Calculated properties

ordered Hf0.6Zr0.4N in I4/mmm, B substituting for N (next to 1 Hf and 5 Zr), 1-in-25 replacement by r2SCAN+D3(BJ) -> density of states within about 0.4 eV of the Fermi level 0.308 states/eV per atom
L11 CuPt in R-3m, Sn substituting for Pt, 6.25% Sn-doped by MS-B86bl -> density of states within about 0.4 eV of the Fermi level 0.505 states/eV per atom